PET-OMat-S (machine-learned potential) predicts that Bi_Te (site 3 of 5) in Ge7 S2 Te5 (space group Cm, No. 8) (1 in every 15 substituted) has a substitution energy E_sub of 0.93 eV. HSE06 hybrid DFT predicts that Hf_Ta (site 2 of 2) in Mo8 Ta3 (space group C2/m, No. 12) (1 in every 9 substituted) has a substitution energy E_sub of 0.47 eV. optB88-vdW predicts that Ga_Al (site 1 of 5) in Al5 In1 P4 Sb2 (space group P3m1, No. 156) (1 in every 15 substituted) (remark: doubtful: it includes the strain energy of another functional's geometry) has a substitution energy E_sub of 0.73 eV. r2SCAN+D3(BJ)-ATM gives Be_Si in chalcopyrite zinc silicon diarsenide (1 in every 8 substituted) (remark: doubtful: it includes the strain energy of another functional's geometry) a substitution energy E_sub of 1.12 eV.